Calculated properties

According to r2SCAN, the (11-26) surface of CrTi3S6 (R-3) (ending in 3 S over CrTi3) has an out-of-plane displacement of outer sulfur atoms (positive away from the slab centre) of 0.00 angstrom. At the r2SCAN level, a (210) slab of CuMg3O4 (Pm-3m, No. 221) (terminated by a half layer of Mg2O2 over CuMgO2) shows an average surface energy of the two slab faces of 1.71 J m⁻² and an azimuthally averaged mean surface stress (tensile > 0) of 2.4 N/m.